First-principles data

rhombohedral Al$_{2}$B$_{2}$BaO$_{7}$ (R32), aluminum-site nickel (Ni$_\text{Al}$), in the growth that favours it most | r2SCAN with HSE06 band edges | E$_{f}$(q = +1, E$_{F}$ = E$_{VBM}$): 0.70 eV | E$_{f}$(q = 0, E$_{F}$ = E$_{VBM}$): 1.48 eV